First-principles data

- reaction Si3H8* → SiH3SiH2* + SiH3* on Ni-terminated δ-Ni2Si(100) (axes b < a < c) precovered with 2.9 PF3 per nm², surface cell area 1.05 nm²: harmonic transition-state theory on rev-vdW-DF2 (remark: this method missed its lab check on clean surfaces' barriers; the layer rearranges into a higher form than its reference, and a lower one may exist; the barrier may be too low, as DFT didn't follow the whole path) log10 of the backward rate constant in s⁻¹ (300 °C, per site at unit coverages) 0.0, log10 of the reaction probability per collision from the gas (300 °C, if the layer doesn't block it) 0.0
- the reaction SiH3CH3* → SiH2CH3* + H* on Si-terminated tetragonal WSi2(112) precovered with 8.0 Cl per nm², 1.24 nm² cell: harmonic transition-state theory on rev-vdW-DF2 (remark: this method missed its lab check on clean surfaces' barriers; the surface itself rearranges; the layer rearranges into a higher form than its reference, and a lower one may exist; the layer rearranges into a lower form than its reference; the layer has a lower arrangement that the search missed; counts from the reactant's rearranged layer; the top may be too high, as its layer is in a higher form than the reactant's; may include a further rebuilding of the surface) log10 of the backward rate constant in s⁻¹ (300 °C, per site at unit coverages) -1.0
- Ni(CO)4(a) → Ni(CO)3(a) + CO(a) at the Al-terminated Ni2Al3(10-11) surface: harmonic transition-state theory on rev-vdW-DF2 (remark: this method missed its lab check on barriers; a bond is so stretched that an adsorbate may be little more than its pieces) log10 of the backward rate constant in s⁻¹ (300 °C, per site at unit coverages) 3.8
- reaction Al(C2H5)2* + ZrCpCl3* → Al(C2H5)2Cl* + ZrCpCl2* on Al-terminated D023-ZrAl3(110): harmonic transition-state theory on optB88-vdW//rev-vdW-DF2 (remark: the same calculation in rev-vdW-DF2 missed its lab check on barriers; a reactant or product has no intact minimum; further bonds break past the saddle) log10 of the backward rate constant in s⁻¹ (300 °C, per site at unit coverages) 5.3